First-principles data

We ran DFT-r2SCAN on an O atom (bonded to 2 In and 1 Ga; 3.57 Å from the defect) at an O vacancy (charge 0; the missing O was bonded to 1 In, 1 Ga and 1 Zn; nearest metals In at 1.7 Å, Ga at 1.7 Å, Zn at 2.4 Å, Ga at 3.0 Å and Zn at 3.7 Å) in low-density amorphous structure of InGaZnO4 at 4.75 grams per cubic centimetre (remark: such values missed their lab check; a learned potential made the glass) and found that its ¹⁷O C_Q is 5.89 MHz and its electric-field-gradient (EFG) asymmetry η is 0.20.